DFT results

Pt5Rh(1 0 0) surface [Cmmm], 5.8 Å slab / HSE12 / calculated bandgap 0.00 eV
Sr4In2Ga [R-3m], (10-11) surface, 9.5 Å film / HSEsol / calculated bandgap 0.00 eV
orthorhombic LuFeO3 [Pnma], (100) surface, 8.3 Å film / HSE12s / calculated bandgap 3.40 eV [experimental value: bulk LuFeO3 (orthorhombic perovskite, Pnma): optical gap 2.06 eV (powder, UV-visible absorbance)]
MgRh2W(1 1 0) surface [P4/mmm], 10.1 Å slab / WC / calculated bandgap 0.00 eV
Fe2BiSbO8 [Immm] / HSE12 (remark: not the ground state; doubtful) / calculated bandgap 2.32 eV
AsISr2, (11-20)-oriented film, slab thickness of about 9 Å, indexed in the ordered cell, As atoms nearest the surface replaced with N / HSE06 / calculated bandgap 1.59 eV
Nb6VPd [I4/mmm] / HSE06 / calculated bandgap 0.00 eV
ZrGa2Al3, (001) film, about 12 Å thick (on the ordered crystal's own axes), with Ge for the outermost Al / HSE06 / calculated bandgap 0.00 eV
Ir3U(1 1 1) surface [Pm-3m], 11.6 Å slab / HSE06 / calculated bandgap 0.00 eV [experimental value: bulk Ir3U (AuCu3 type, Pm-3m): band gap 0 eV (a metal, no gap)]
Ag2S3(1 0 0) surface [Fdd2], 15.0 Å slab / HSE06 / calculated bandgap 1.82 eV
BiO4Y(0 1 0) surface [C2/c], 16.6 Å slab / HSE06 / calculated bandgap 2.50 eV
Ni8Sb [I4/mmm] / HSE06 / calculated bandgap 0.00 eV
CrNbRuTa, (110)-oriented film, ~11 Å thick, outermost Cr replaced by Mn / SG4 / calculated bandgap 0.00 eV
AsClNbO5Rb(1 0 0) surface [P4/nmm], 13.4 Å slab / HSE03 / calculated bandgap 4.56 eV
As6Ca3Hf2Y(0 1 0) surface [C2/m], 17.8 Å slab / r²SCAN / calculated bandgap 0.00 eV
CdPtSi [Pnma] / HSE06 / calculated bandgap 0.00 eV
AgSc6Zr2, (10-10)-oriented film, slab thickness of about 15 Å, indexed in the ordered cell, Sc atoms nearest the surface replaced with Hf / r²SCAN / calculated bandgap 0.00 eV
CdP2Si chalcopyrite(1 1 0) surface, 6.0 Å slab / HISS+SOC / calculated bandgap 1.47 eV [experimental value: CdP2Si (chalcopyrite, I-42d): band gap 2.21 eV (300 K, pseudodirect, undoped)]
Bi2SnZn(1 1 0) surface [I-42d], 9.1 Å slab / r2SCAN+SOC / calculated bandgap 0.00 eV
CaGeIr2Ti(1 0 0) surface [I-4m2], 6.0 Å slab / PBEsol / calculated bandgap 0.00 eV
IO2PbSb, (110)-oriented film, slab thickness of about 11 Å, indexed in the ordered cell, I atoms nearest the surface replaced with Cl / HISS / calculated bandgap 3.68 eV
Cd2HgS5Zn2(0 1 0) surface [Cm], 4.0 Å slab / r²SCAN / calculated bandgap 2.40 eV
Ag4Au3Sn2(1 0 0) surface [C2/m], 8.9 Å slab / r2SCAN+SOC / calculated bandgap 0.00 eV
Cd4SSe2Te(1 0 0) surface [I-42m], 9.2 Å slab / r²SCAN (remark: doubtful: the cell's symmetry or starting geometry may have kept it from a lower structure) / calculated bandgap 0.66 eV
Hf3InRh4 [C2/m] / PBEsol / calculated bandgap 0.00 eV
K4ZnP2 [R-3m] / HSE03 / calculated bandgap 1.53 eV
Ga3AlP3Sb [R3m], (11-20) surface, 4.0 Å film / sX-LDA / calculated bandgap 2.17 eV
Sn3Ge2Si [Cm] / HSE06 / calculated bandgap 0.40 eV
AsBaO8PTi [P3] / HSE12s / calculated bandgap 4.90 eV
La2PSr [R3m] / r2SCAN+rVV10+SOC / calculated bandgap 0.00 eV
AsIn3S3 [Cm] / r²SCAN / calculated bandgap 0.70 eV
FeGaHfIr(1 1 0) surface [F-43m], 4.3 Å slab / PBEsol+DMFT / calculated bandgap 0.00 eV